Calculations on the BiO₂Y₂(100) surface [No. 64] with r²SCAN (remark: perhaps lowered by a distortion) yield a surface energy of 1.10 J/m².

Calculations on the (211) surface of Hf2Zr4AgHg [Pmmm] with r2SCAN+rVV10 yield a surface energy of 2.02 J/m².

Calculations on the (0001) surface of MoOsIrB [P-3m1] with r²SCAN yield a surface energy of 1.61 J/m².

With r²SCAN, we obtain for the BaO₁₆Sr₇Zn₈(101) surface [No. 6] a surface energy of 0.92 J/m².

With r²SCAN, we obtain for the Be₂GeN₄Si(102) surface [No. 82] (remark: may be polar) a surface energy of 2.64 J/m².

Calculations on the (014) surface of YTaN2 [Pnma] with r²SCAN yield a surface energy of 2.01 J/m².

Calculations on the F₂GeSe(011) surface [No. 33] with r²SCAN (remark: may be polar) yield a surface energy of 0.14 J/m².

With r²SCAN, we obtain for the BaCu₂Si(001) surface [No. 59] a surface energy of 0.70 J/m².

Calculations on the CdF₆Zn₂(111) surface [No. 60] with r²SCAN yield a surface energy of 0.62 J/m².

Calculations on the (011) surface of WRe2Fe2CoP3 [Pnma] with r²SCAN yield a surface energy of 2.25 J/m².

With r2SCAN+rVV10, we obtain for the Li₂NaSb(110) surface [No. 225] a surface energy of 0.63 J/m².

With r²SCAN, we obtain for the Be₂SiTa₃(130) surface [No. 63] a surface energy of 3.16 J/m².

With r2SCAN+rVV10, we obtain for the (01-12) surface of Cu3ZnRuIr3Te16 [R-3] a surface energy of 0.62 J/m².

Calculations on the Ga₂SnTa₅(001) surface [No. 69] with r²SCAN yield a surface energy of 2.06 J/m².

With GGA-PBEsol, we obtain for the GaHfPd₂(10-16) surface [No. 194] a surface energy of 1.95 J/m².

With r2SCAN+U+rVV10, we obtain for the MnO₁₁P₄(001) surface [No. 67] a surface energy of 0.07 J/m².

Calculations on the AsLi₃S₈Zn₄(112) surface [No. 81] with r²SCAN yield a surface energy of 0.51 J/m².

Calculations on the (103) facet of LaCuOSe (lanthanum copper oxyselenide) [No. 129] with r²SCAN yield a surface energy of 0.74 J/m².

Calculations on the O₂Ta₁₁(-311) surface [No. 1] with r²SCAN yield a surface energy of 2.30 J/m².

Calculations on the Ba₆Ge₄K₂Te₅(011) surface [No. 5] with r2SCAN+rVV10 yield a surface energy of 0.48 J/m².

Calculations on the (122) surface of Na5Mg10In4GaTe20 [I-4] with r2SCAN+rVV10 yield a surface energy of 0.41 J/m².

With r²SCAN, we obtain for the (0001) surface of Fe3SnGe [R-3m] a surface energy of 0.97 J/m².

With r²SCAN, we obtain for the (100) surface of Zr3Ta8C7 [C2/m] a surface energy of 2.41 J/m².

Calculations on the Hg₆O₇Si₂(021) surface [No. 12] with r²SCAN yield a surface energy of 0.44 J/m².